DFT results

Formula  Space group  System  Method  Substitution energy E_sub [eV]
La8GeSe7  #139  P dopant on a Se site (PSe) (site 2 of 2), 1 out of 14  DFT (r2SCAN)  0.6